First-principles data

rev-vdW-DF2 run on W3MoS5Se3 in Pm, No. 6, at 2 GPa finished: maximum distance from W to its first-shell neighbors = 2.536 Å, ΔV/V_0 = -3.837 %
GGA-PBEsol run on WMoP2As2 in Cm, No. 8, uniaxially strained by +2% along [001] finished: maximum distance from W to its first-shell neighbors = 2.596 Å, average Poisson strain = -0.521 %
r²SCAN run on W3C in Pnma, No. 62, (010)-plane biaxial strain: -0.8% finished: maximum distance from W to its first-shell neighbors = 2.221 Å, lattice strain perpendicular to the (010) planes = 0.736 %
rev-vdW-DF2 run on WMo3O12 in Pm, No. 6, (001)-plane biaxial strain: +1.5% finished: maximum distance from W to its first-shell neighbors = 2.134 Å, lattice strain perpendicular to the (001) planes = -2.200 %
rev-vdW-DF2 run on ZrWMo2Se2Te6 in Pm, No. 6, at 8 GPa finished: maximum distance from W to its first-shell neighbors = 2.812 Å, ΔV/V_0 = -12.91 %
PBE+D3(BJ) run on W2MoVS8 in Pmm2, No. 25, (010)-plane biaxial strain: -0.75% finished: maximum distance from W to its first-shell neighbors = 2.398 Å, lattice strain perpendicular to the (010) planes = 0.243 %
GGA-PBE run on Nb2WMo in Pmm2, No. 25, at 4 GPa finished: maximum distance from W to its first-shell neighbors = 2.807 Å, ΔV/V_0 = -1.711 %
PBE+D3(BJ) run on WMoS2Te2 in Pm, +1.6% uniaxial strain along [010] finished: maximum distance from W to its first-shell neighbors = 2.948 Å, average Poisson strain = -0.542 %
r²SCAN run on W3Mo5 in Cmm2, No. 35, uniaxially strained by +2.4% along [100] finished: maximum distance from W to its first-shell neighbors = 2.755 Å, average Poisson strain = -0.637 %
GGA-PBEsol run on TiWO5 in Amm2, No. 38 finished: maximum distance from W to its first-shell neighbors = 2.003 Å
PBE+D3(BJ) run on TaW2MoS8 in Pmm2, No. 25, uniaxially strained by +2.4% along [100] finished: maximum distance from W to its first-shell neighbors = 2.426 Å, average Poisson strain = -0.400 %
GGA-PBE run on NbW6 in Fmmm, No. 69, uniaxially strained by -1% along [001] finished: maximum distance from W to its first-shell neighbors = 3.234 Å, average Poisson strain = 0.304 %
r²SCAN run on NbW2Ta in P2/m, -1.6% biaxial strain in the (001) plane finished: maximum distance from W to its first-shell neighbors = 2.863 Å, lattice strain perpendicular to the (001) planes = 2.260 %
PBE+D3(BJ) run on NbW3Se8 in Imm2, -3% uniaxial strain along [001] finished: maximum distance from W to its first-shell neighbors = 2.546 Å, average Poisson strain = 0.543 %
GGA-PBEsol run on HfWO5 in Pmn2_1, No. 31, uniaxially strained by -0.5% along [100] finished: maximum distance from W to its first-shell neighbors = 2.124 Å, average Poisson strain = 0.138 %
GGA-PBE run on TaW3Si8 in C2/m, No. 12, uniaxially strained by +2% along [100] finished: maximum distance from W to its first-shell neighbors = 2.712 Å, average Poisson strain = -0.352 %